| crystal | symmetry | method | remark | energy of formation [eV per atom] | expt. |
|---|---|---|---|---|---|
| AsMnPt | F-43m | GGA-PBEsol | - | -0.21 | - |
| C15 TaV2 | - | rVV10 | doubtful: it includes the strain energy of another functional's geometry | -0.10 | - |
| infinite-layer SrFeO2 | P4/mmm | GGA-PBEsol | doubtful: it includes the strain energy of another functional's geometry | -2.02 | - |
| Hg5SSe4 | I-4m2 | GGA-PBEsol | - | -0.19 | - |
| In2AlAs3 | P3m1 | LDA | - | -0.27 | - |
| aluminum tantalate | Cmmm | GGA-PBE | - | -2.89 | - |
| Zn3Ga2O6 | R3m | SevenNet-l3i5 (machine-learned potential) | - | -1.60 | - |
| CoIr3Sn4 | R3 | RPBE | doubtful: it includes the strain energy of another functional's geometry | 0.01 | - |
| N2NbTi | P-6m2 | PET-OMAD-S (machine-learned potential) | - | -1.52 | - |
| Cd3CuO8Zn4 | Cm | RPBE | doubtful: it includes the strain energy of another functional's geometry | -1.04 | - |
| AuCuSn8 | C222 | MACE-MPA-0 (machine-learned potential) | - | -0.02 | - |
| InN2P | Pmmn | rev-vdW-DF2 | - | 0.27 | - |
| rock-salt sodium chloride | - | LDA | - | -2.07 | formation enthalpy -98 kcal/mol, or -2.12 eV/atom (rock salt) |
| Co2Mo | P63/mmc | GGA-PBEsol | - | -0.02 | - |
| CuIn | R-3m | GGA-PBE | - | 0.16 | - |
| CMoSnTi | Pmm2 | MACE-MPA-0 (machine-learned potential) | - | 0.68 | - |
| BaO2RuS | P4/mmm | GGA-PBEsol | - | -1.42 | - |
| Si4TaTi2Zr | Pmmm | PET-OMAD-S (machine-learned potential) | - | -0.52 | - |
| ordered Na0.75Li0.25FeO2 | P1 | r²SCAN | doubtful: it includes the strain energy of another functional's geometry | -1.82 | - |
| CuO4PbSr | I4mm | GGA-PBEsol | - | -1.39 | - |
| CuIMgP | R3m | PBE+D3(BJ) | - | -0.43 | - |
| CaB3C3 | R3m | r²SCAN | doubtful: it includes the strain energy of another functional's geometry | -0.06 | - |
| MoSeTe3Ti | P3m1 | rSCAN | doubtful: it includes the strain energy of another functional's geometry | -0.62 | - |
| O6SnSr2Zr | P4/mmm | AM05 | - | -2.81 | - |
| Cd2SSe | P4/nmm | GGA-PBEsol | doubtful: it includes the strain energy of another functional's geometry | -0.50 | - |
| AgMn6N2Zn | P4/mmm | GGA-PBEsol | - | -0.23 | - |
| ordered Sr0.5Ba0.5F2 | P4/mmm | PET-MAD-S 1.6 (machine-learned potential) | - | -4.23 | - |
| AlCo6Cu | P4/mmm | GGA-PBEsol | - | -0.01 | - |
| S5SeZn6 | P3m1 | LDA | - | -0.89 | - |
| ReSTe | R3m | GGA-PBEsol | doubtful: it includes the strain energy of another functional's geometry | -0.07 | - |
| S2Ta3 | Aem2 | RPBE | doubtful: it includes the strain energy of another functional's geometry | -0.75 | - |
| Mg5Se6Zn | P4/mmm | MACE-MPA-0 (machine-learned potential) | - | -1.11 | - |